Computed values

* monoclinic Ag6Au2Mn (No. 12), (001) surface, slab thickness = 18.1 Å: r2SCAN work function Φ 4.27 eV
* Cu2SnS2Se (Cmc21), (110) surface, 5.8 Å film: N12-SX calculated energy gap 1.49 eV
* monoclinic Sn3Se4 (No. 12), (110) surface, slab thickness = 7.6 Å: HSE06 ionization potential 5.41 eV
* 4Hc-TaSe2 (No. 186), Na-for-Ta substitution (site 1 of 2), on 1 of 12 sublattice sites: HSE12 (remark: doubtful: a label or description may not fit the structure that was computed) DOS within ~0.4 eV of E_F 0.447 states/eV per atom
* rhombohedral Al3Mo2V2 (No. 166), W-for-Mo substitution, on 1 of 8 sublattice sites: PBEsol substitution energy E_sub 0.29 eV
* RbKAgP (Amm2), neutral Ag vacancy, 32-atom cell, from the pure elements: PBEsol formation energy 1.52 eV
* hexagonal W2Ta (No. 194): r2SCAN ΔE_f 0.09 eV atom⁻¹
* tetragonal Pt2CoCr (No. 123), Cu-for-Co substitution, on 1 of 8 sublattice sites: SCAN+rVV10 (remark: doubtful: it includes the strain energy of another functional's geometry) substitution energy E_sub -1.13 eV